Calculated properties

| Formula | System | Method | min. d(O–Ir), adsorbate O to surface Ir [Å] |
|---|---|---|---|
| EtCOOH adsorbed on bare Ir(111) | coverage 0.98 per nm², intact | vdW-DF2 | 2.27 |